Q: What does LDA give for ZnAuRb (P-3m1, #164)?
A: The net magnetic moment μ is 0.00 μB/atom.

Task: estimate the r²SCAN+D4 result for Zr2Hf2C3Cl2 (R-3m, #166).
Answer: net magnetic moment μ 0.00 μB/atom

Q: What does r2SCAN give for ReWV2 (P42/mmc, #131)?
A: The net magnetic moment μ is 0.00 μB/atom.

Task: estimate the optB86b-vdW result for Sn2As3 (R-3m, #166).
Answer: net magnetic moment μ 0.00 μB/atom

Task: estimate the r2SCAN result for AgPdLi2 (Fm-3m, #225).
Answer: net magnetic moment μ 0.00 μB/atom

Task: estimate the r²SCAN+rVV10 result for YLaSb2Te2 (P4mm, #99).
Answer: net magnetic moment μ 0.00 μB/atom

Q: What does r2SCAN give for AlRhRuZr (F-43m, #216)?
A: The net magnetic moment μ is 0.00 μB/atom.

Q: What does r²SCAN+rVV10 give for LiIn3AlAs3Se2 (Imm2)?
A: The net magnetic moment μ is 0.00 μB/atom.

Q: What does HSE06+D3 give for Sn2Li2Te3 (R-3m, #166)?
A: The net magnetic moment μ is 0.00 μB/atom.

Task: estimate the vdW-DF-cx result for 1T-Ta2CS2.
Answer: net magnetic moment μ 0.00 μB/atom

Q: What does r2SCAN give for Sc2MoTc3 (P63/mmc)?
A: The net magnetic moment μ is 0.00 μB/atom.

Task: estimate the r²SCAN+U result for TiCu2Gd2SmLaO10 (P21, #4) (remark: 4f moments left out).
Answer: net magnetic moment μ 0.00 μB/atom